When an isolated W adatom on the bare MgO(100) surface is calculated with r²SCAN+rVV10 (remark: this method missed its lab check on barriers; assumes that the spin changes freely along the path), the lowest-barrier direction's hop activation energy is 0.739 eV. We ran RPBE ΔSCF on r²SCAN+rVV10 geometries on a Cl atom (bonded to Si; one of 2 alike) of intact adsorbed Si(nPr)Cl3 on Ru(0001)-p(2×2)-O (θ = 1/4, hcp sites) (at a coverage of 0.99/nm²) (remark: its lab check passed, but had no case like this; at best metastable, as a reacted form is lower; the hole is probably overscreened in this small cell; a charge-transfer final state, so the main line may lie higher) and found that its Fermi-referenced Cl 2p3/2 XPS binding energy calibrated to a single measured peak is 200.35 eV.